Within r2SCAN+rVV10, Zr2NiSb [Amm2] is found to have a mean atomic volume of 19.6 A^3/atom.

La2H2ClI3 [P3m1] (using the Y2H2ClI3 cell parameters) was studied in DD-PBE0, where its calculated lowest direct bandgap equals 4.277 eV.

Within r2SCAN+SOC, ε-tantalum mononitride [P-62m] (8 GPa) is found to have an electronic density of states near the Fermi level (within about 0.2 eV) of 0.084 states/eV per atom.

Within DD-r2SCANH+SOC, Zn2Mg2S3Se [Cmm2] is found to have a calculated bandgap energy of 4.12 eV.

Within HISS, GaPd2Mg2 [Immm] is found to have a lowest zone-center optical phonon frequency (negative if imaginary) of 71.64 cm^-1.

NiZnGa [Pmmm] was studied in DFT (LDA), where its mean atomic volume equals 14.2 A^3/atom.

Within PET-OMat-S (machine-learned potential), La2TiNbGe2 [P-4m2] (remark: without LO-TO splitting) is found to have a highest optical phonon frequency at Γ of 248 cm^-1.

Within hybrid DFT (HSE06), GaNiPt [P63/mmc] (remark: doubtful: it includes the strain energy of another functional's geometry) is found to have an enthalpy of formation of -0.58 eV per atom.

Cu2TeBr6 [R-3] was studied in r2SCAN+D3(BJ) (remark: doubtful), where its reciprocal of the direction-averaged inverse hole effective mass equals 2.069 mₑ.

BeCsAs [P-6m2] was studied in MACE-MPA-0 (machine-learned potential), where its enthalpy of formation equals -0.31 eV per atom.

Within PBEsol+DMFT, Ga3Fe2Ti3 [P-62m] is found to have a largest paramagnetic-state d-shell local moment at long times of 0.265 μB, a largest instantaneous d-shell magnetic moment of 1.747 μB and a quasi-particle mass in units of the bare band mass of 1.253.

Sn2AgSb [R-3m] was studied in DFT (PBEsol), where its enthalpy of formation equals 0.04 eV per atom.

Ga4PAs2Sb [I-4] (-2% uniaxial strain along [110]) was studied in DFT (PBEsol) (remark: without LO-TO splitting), where its highest optical phonon frequency at Γ equals 342 cm^-1.

Ca2ZrFeO6 [Fm-3m] (on the lattice of Ba2ZrFeO6) was studied in DFT (PBEsol) (remark: doubtful), where its lowest zone-center optical phonon frequency (negative if imaginary) equals -158.4 cm^-1.

rhombohedral perovskite potassium niobium oxide (+4.5% strain along [11-20], no Poisson relaxation) was studied in DFT (r2SCAN), where its mean nearest-neighbour distance equals 2.051 Å, its shortest O–neighbor distance in the first coordination shell equals 1.872 Å and its first-shell O bond distance (max.) equals 2.252 Å.

Within hybrid DFT (HSE06), ZrGe2 [Fddd] is found to have a lowest zone-center optical phonon frequency (negative if imaginary) of 98.30 cm^-1.

Within TPSS, Pt2CuGa [P4/mmm] is found to have a mean atomic volume of 14.0 A^3/atom.

Within DFT (r2SCAN), GaIn3P2Sb2 [C2/m] (remark: without LO-TO splitting) is found to have a highest optical phonon frequency at Γ of 224 cm^-1.

Al3NiCo2 [C2/m] was studied in DFT (PBEsol) (remark: without LO-TO splitting), where its highest optical phonon frequency at Γ equals 409 cm^-1.

Sr4SbCl5 [Immm] was studied in PET-OMat-S (machine-learned potential), where its G_VRH equals 12.27 GPa, its Hill-averaged Young's modulus equals 31.70 GPa, its ν_H equals 0.292, its v_L (polycrystal) equals 3.596 km s⁻¹, its polycrystalline shear wave velocity equals 1.951 km s⁻¹ and its elastic-constant Debye temperature T_D equals 201.1 K.

Within N12-SX, SrO4I2 [Ccce] is found to have a calculated bandgap energy of 2.23 eV.

NbGe [P213] was studied in LAK, where its mean atomic volume equals 17.5 A^3/atom.

SnGeSi6 [Pmm2] (under +4.5% shear between [010] and [001]) was studied in DFT (r2SCAN), where its lowest zone-center optical phonon frequency (negative if imaginary) equals 77.14 cm^-1.

Within RPA@r2SCAN, Ca2SeH2 [I4/mmm] is found to have an enthalpy of formation of -1.26 eV per atom.